## Cu2Pt3Fe (space group Cmmm)
DFT (r2SCAN) results
electron occupation of the 3d subshell per iron atom: 6.4
band center ε_3d − EF of occupied Fe states: -4.11 eV
electron occupation of the 5d subshell per platinum atom: 9.1
band center ε_5d − EF of occupied Pt states: -3.42 eV
electron occupation of the 3d subshell per copper atom: 9.7
band center ε_3d − EF of occupied Cu states: -2.43 eV

## SrKP (space group Pnma)
r2SCAN+rVV10 results
electron occupation of the 3p subshell per potassium atom: 6.0
band center ε_3p − E_VBM of occupied K states: -14.17 eV
electron occupation of the 3p subshell per phosphorus atom: 4.9
band center ε_3p − E_VBM of occupied P states: -0.46 eV

## AuSc2 (space group Pnma)
DFT (r2SCAN) results
electron occupation of the 3d subshell per scandium atom: 1.9
band center ε_3d − EF of occupied Sc states: -1.57 eV
electron occupation of the 5d subshell per gold atom: 9.5
band center ε_5d − EF of occupied Au states: -5.31 eV

## IrTi6N4 (space group Cmcm)
DFT (r2SCAN) results
electron occupation of the 3d subshell per titanium atom: 2.6
band center ε_3d − EF of occupied Ti states: -3.15 eV
electron occupation of the 5d subshell per iridium atom: 7.9
band center ε_5d − EF of occupied Ir states: -3.57 eV
electron occupation of the 2p subshell per nitrogen atom: 4.2
band center ε_2p − EF of occupied N states: -5.43 eV

## La2NiPt4As3 (space group P-4m2)
DFT (r2SCAN) results
electron occupation of the 5d subshell per platinum atom: 8.9
band center ε_5d − EF of occupied Pt states: -3.79 eV
electron occupation of the 4s subshell per arsenic atom: 1.6
band center ε_4s − EF of occupied As states: -12.15 eV
electron occupation of the 4p subshell per arsenic atom: 3.5
band center ε_4p − EF of occupied As states: -4.61 eV

## Nb5Ti5Si6 (space group Amm2)
DFT (r2SCAN) results
electron occupation of the 3d subshell per titanium atom: 3.0
band center ε_3d − EF of occupied Ti states: -1.78 eV
electron occupation of the 4d subshell per niobium atom: 4.3
band center ε_4d − EF of occupied Nb states: -2.25 eV
electron occupation of the 3p subshell per silicon atom: 3.0
band center ε_3p − EF of occupied Si states: -3.31 eV

## RuTiZr (space group Imma)
DFT (r2SCAN) results
electron occupation of the 4d subshell per zirconium atom: 3.0
band center ε_4d − EF of occupied Zr states: -1.72 eV
electron occupation of the 3d subshell per titanium atom: 2.9
band center ε_3d − EF of occupied Ti states: -1.65 eV
electron occupation of the 4d subshell per ruthenium atom: 7.4
band center ε_4d − EF of occupied Ru states: -2.54 eV

## W5Li7O16 (space group P1)
r2SCAN+U results
electron occupation of the 5d subshell per tungsten atom: 3.3
band center ε_5d − E_VBM of occupied W states: -4.83 eV
electron occupation of the 2p subshell per oxygen atom: 5.0
band center ε_2p − E_VBM of occupied O states: -4.17 eV

## Fr2AgGaF6 (space group Fm-3m)
DFT (r2SCAN) results
electron occupation of the 2p subshell per fluorine atom: 5.7
band center ε_2p − E_VBM of occupied F states: -2.69 eV

## zincblende manganese telluride
r2SCAN+rVV10 results
electron occupation of the 3d subshell per manganese atom: 5.4
band center ε_3d − E_VBM of occupied Mn states: -2.65 eV
electron occupation of the 5s subshell per tellurium atom: 1.8
band center ε_5s − E_VBM of occupied Te states: -10.45 eV
electron occupation of the 5p subshell per tellurium atom: 5.0
band center ε_5p − E_VBM of occupied Te states: -1.99 eV

## Eu2Ni12P7 (space group P-6)
DFT (r2SCAN) results
electron occupation of the 5d subshell per europium atom: 2.4
electron occupation of the 4f subshell per europium atom: 6.7
band center ε_4f − EF of occupied Eu states: -0.39 eV
electron occupation of the 3d subshell per nickel atom: 8.8
band center ε_3d − EF of occupied Ni states: -2.38 eV
electron occupation of the 3p subshell per phosphorus atom: 3.8

## NpCa3O6 (space group R-3)
r2SCAN+U results
electron occupation of the 6d subshell per neptunium atom: 1.7
band center ε_6d − E_VBM of occupied Np states: -2.91 eV
electron occupation of the 5f subshell per neptunium atom: 3.5
band center ε_5f − E_VBM of occupied Np states: -1.17 eV
electron occupation of the 2p subshell per oxygen atom: 4.9
band center ε_2p − E_VBM of occupied O states: -1.72 eV

## BiPdAs2 (space group C2/m)
DFT (r2SCAN) results
electron occupation of the 4s subshell per arsenic atom: 1.7
band center ε_4s − EF of occupied As states: -10.99 eV
electron occupation of the 4p subshell per arsenic atom: 3.3
band center ε_4p − EF of occupied As states: -3.54 eV

## C2H4O2N2 (space group P2_1/c)
r2SCAN+rVV10 results
electron occupation of the 2p subshell per carbon atom: 2.1
band center ε_2p − E_VBM of occupied C states: -6.35 eV
electron occupation of the 1s subshell per hydrogen atom: 0.6
band center ε_1s − E_VBM of occupied H states: -7.43 eV
electron occupation of the 2p subshell per oxygen atom: 4.7
band center ε_2p − E_VBM of occupied O states: -3.40 eV

## lutetium orthovanadate (space group P4/nbm)
DFT (r2SCAN) results
electron occupation of the 2p subshell per oxygen atom: 4.8
band center ε_2p − E_VBM of occupied O states: -2.68 eV

## KMnCrCl6 (space group P-31c)
r2SCAN+U+rVV10 results
electron occupation of the 3p subshell per chlorine atom: 5.6
band center ε_3p − E_VBM of occupied Cl states: -2.39 eV

## PmLiSe2 (space group R-3m)
DFT (r2SCAN) results
electron occupation of the 5d subshell per promethium atom: 1.8
electron occupation of the 4p subshell per selenium atom: 4.8
band center ε_4p − E_VBM of occupied Se states: -1.78 eV

## GaPdCe (space group Pnma)
DFT (r2SCAN) results
electron occupation of the 4s subshell per gallium atom: 1.2
band center ε_4s − EF of occupied Ga states: -6.36 eV
electron occupation of the 4p subshell per gallium atom: 2.0
band center ε_4p − EF of occupied Ga states: -2.25 eV

## C28H26N4NiO10 (space group P-1)
r2SCAN+rVV10 results
electron occupation of the 2p subshell per carbon atom: 2.6
band center ε_2p − E_VBM of occupied C states: -5.51 eV
electron occupation of the 2p subshell per oxygen atom: 4.7
band center ε_2p − E_VBM of occupied O states: -4.07 eV

## Dy2TiO5 (space group Pnma)
DFT (r2SCAN) results
electron occupation of the 5d subshell per dysprosium atom: 1.2
band center ε_5d − E_VBM of occupied Dy states: -2.40 eV
electron occupation of the 3d subshell per titanium atom: 2.0
band center ε_3d − E_VBM of occupied Ti states: -2.98 eV
electron occupation of the 2p subshell per oxygen atom: 4.9
band center ε_2p − E_VBM of occupied O states: -1.89 eV

## NaEr(PO4)F (space group C2/m)
DFT (r2SCAN) results
electron occupation of the 2p subshell per fluorine atom: 5.6
band center ε_2p − E_VBM of occupied F states: -3.00 eV

## Zn3Mg8Sr3 (space group Immm)
DFT (r2SCAN) results
electron occupation of the 3d subshell per zinc atom: 10
band center ε_3d − EF of occupied Zn states: -7.29 eV

## Na2KBS3 (space group Pmmn)
r2SCAN+rVV10 results
electron occupation of the 3p subshell per potassium atom: 6.0
band center ε_3p − E_VBM of occupied K states: -13.71 eV
electron occupation of the 2p subshell per boron atom: 2.3
electron occupation of the 3p subshell per sulfur atom: 4.9
band center ε_3p − E_VBM of occupied S states: -2.11 eV

## Ba4SiBr4 (space group C2/m)
r2SCAN+rVV10 results
electron occupation of the 5p subshell per barium atom: 5.9
band center ε_5p − E_VBM of occupied Ba states: -14.09 eV
electron occupation of the 3p subshell per silicon atom: 4.5
band center ε_3p − E_VBM of occupied Si states: -0.37 eV
electron occupation of the 4p subshell per bromine atom: 5.8
band center ε_4p − E_VBM of occupied Br states: -4.86 eV